Computed values

GdRu2B2 in Fddd, (001) surface, 7.3 Å film
functional: DFT-PBEsol
mean nearest-neighbor separation: 2.144 Å
geometric slab thickness excluding atomic radii: 6.651 Å
smallest interatomic separation: 1.935 Å

ordered PbSe<sub>0.5</sub>Te<sub>0.5</sub> in R3m, #160, (11-20) facet, film thickness 8.7 Å
functional: DFT-HSE06
mean nearest-neighbor separation: 2.897 Å
geometric slab thickness excluding atomic radii: 6.729 Å
smallest interatomic separation: 2.754 Å

Ag4Cu in R-3m, (10-11) surface, 9.8 Å film
functional: DFT-r2SCAN
mean nearest-neighbor separation: 2.673 Å
geometric slab thickness excluding atomic radii: 8.676 Å
smallest interatomic separation: 2.446 Å

CrPd3Cu3, (0001) film, about 11 Å thick (on the ordered crystal's own axes), with Mn for the outermost Cr
functional: DFT-PBEsol
mean nearest-neighbor separation: 2.547 Å
z<sub>max</sub> − z<sub>min</sub> of the atomic positions: 8.797 Å
distance from a substituent to the closest unsubstituted atom of the slab: 2.544 Å

Al5P2Sb3 in R3m, (11-20) surface, 4.2 Å film
functional: DFT-HSE06
mean nearest-neighbor separation: 2.423 Å
geometric slab thickness excluding atomic radii: 2.946 Å
smallest interatomic separation: 2.291 Å

Ga<sub>2</sub>V<sub>3</sub>, film with its surfaces parallel to the (100) planes, ca. 10 Å thick, outermost gallium exchanged for aluminum
functional: DFT-PBEsol
mean nearest-neighbor separation: 2.482 Å
z<sub>max</sub> − z<sub>min</sub> of the atomic positions: 9.064 Å
distance from a substituent to the closest unsubstituted atom of the slab: 2.510 Å

NiCo<sub>2</sub>Fe in P4mm, #99, (110) facet, film thickness 3.5 Å
functional: DFT-PBEsol
mean nearest-neighbor separation: 2.358 Å
geometric slab thickness excluding atomic radii: 1.788 Å
smallest interatomic separation: 2.318 Å

GaZnAg<sub>2</sub>Sc<sub>4</sub> in R-3m, #166, (11-20) facet, film thickness 9.5 Å
functional: DFT-r2SCAN
mean nearest-neighbor separation: 2.840 Å
geometric slab thickness excluding atomic radii: 7.328 Å
smallest interatomic separation: 2.762 Å

Al<sub>4</sub>CoRh<sub>2</sub>Ir in R-3m, #166, (11-20) facet, film thickness 10.4 Å
functional: DFT-r2SCAN
mean nearest-neighbor separation: 2.493 Å
geometric slab thickness excluding atomic radii: 8.538 Å
smallest interatomic separation: 2.416 Å

W<sub>3</sub>HfC<sub>4</sub> in C2/m, #12, (010) facet, film thickness 6.2 Å
functional: DFT-r2SCAN
mean nearest-neighbor separation: 2.043 Å
geometric slab thickness excluding atomic radii: 4.859 Å
smallest interatomic separation: 1.959 Å

Cd2ZnSSe2 in Cmc21, (110) surface, 18.6 Å film
functional: DFT-HSE06
mean nearest-neighbor separation: 2.453 Å
geometric slab thickness excluding atomic radii: 18.93 Å
smallest interatomic separation: 2.348 Å

Ni<sub>2</sub>Co<sub>3</sub> in R-3m, #166, (10-11) facet, film thickness 8.5 Å
functional: DFT-r2SCAN
mean nearest-neighbor separation: 2.400 Å
geometric slab thickness excluding atomic radii: 7.850 Å
smallest interatomic separation: 2.371 Å

IrVNbTi in F-43m, #216, (110) facet, film thickness 10.9 Å
functional: DFT-r2SCAN
mean nearest-neighbor separation: 2.599 Å
geometric slab thickness excluding atomic radii: 9.081 Å
smallest interatomic separation: 2.532 Å

CuPt<sub>2</sub>Ti in P4/mmm, #123, (110) facet, film thickness 11.4 Å
functional: DFT-r2SCAN
mean nearest-neighbor separation: 2.614 Å
geometric slab thickness excluding atomic radii: 9.295 Å
smallest interatomic separation: 2.553 Å

GaTi<sub>2</sub>C MAX phase, (10-10) facet, film thickness 5.3 Å
functional: DFT-r2SCAN
mean nearest-neighbor separation: 2.218 Å
geometric slab thickness excluding atomic radii: 5.316 Å
smallest interatomic separation: 2.028 Å

CdCuGd in P-62m, #189, (10-10) facet, film thickness 19.2 Å
functional: DFT-PBEsol
mean nearest-neighbor separation: 2.783 Å
geometric slab thickness excluding atomic radii: 17.72 Å
smallest interatomic separation: 2.675 Å

SnPb<sub>3</sub>MgS<sub>5</sub> in R3m, #160, (11-20) facet, film thickness 6.1 Å
functional: DFT-r2SCAN
mean nearest-neighbor separation: 2.554 Å
geometric slab thickness excluding atomic radii: 4.217 Å
smallest interatomic separation: 2.335 Å

IrMn<sub>2</sub>N in P-6m2, #187, (11-20) facet, film thickness 6.6 Å
functional: DFT-r2SCAN
remark: doubtful: the cells may be in different spin or electronic states, so their differences needn't come from the stated change
mean nearest-neighbor separation: 2.123 Å
geometric slab thickness excluding atomic radii: 5.709 Å
smallest interatomic separation: 1.954 Å

Pb4SnTe5 in I4/mmm, (100) surface, 9.1 Å film
functional: DFT-HSE06
mean nearest-neighbor separation: 3.037 Å
geometric slab thickness excluding atomic radii: 7.214 Å
smallest interatomic separation: 2.992 Å

Ag<sub>2</sub>Pd<sub>7</sub> in P-31m, #162, (10-10) facet, film thickness 8.3 Å
functional: DFT-r2SCAN
mean nearest-neighbor separation: 2.698 Å
geometric slab thickness excluding atomic radii: 7.088 Å
smallest interatomic separation: 2.648 Å

ScIrO4 in P21/c, (001) surface, 3.5 Å film
functional: DFT-r2SCAN
mean nearest-neighbor separation: 1.883 Å
geometric slab thickness excluding atomic radii: 2.900 Å
smallest interatomic separation: 1.810 Å

NiMn<sub>5</sub> in P-62m, #189, (10-10) facet, film thickness 11.1 Å
functional: DFT-PBEsol
remark: doubtful
mean nearest-neighbor separation: 2.386 Å
geometric slab thickness excluding atomic radii: 10.15 Å
smallest interatomic separation: 2.368 Å

Ge3N4, (0001) film, about 8 Å thick, with As for the outermost N
functional: DFT-PBEsol
mean nearest-neighbor separation: 1.847 Å
z<sub>max</sub> − z<sub>min</sub> of the atomic positions: 8.946 Å
distance from a substituent to the closest unsubstituted atom of the slab: 2.461 Å

GaAu<sub>2</sub>Te<sub>3</sub> in Cc, #9, (010) facet, film thickness 6.6 Å
functional: DFT-r2SCAN
mean nearest-neighbor separation: 2.630 Å
geometric slab thickness excluding atomic radii: 4.965 Å
smallest interatomic separation: 2.598 Å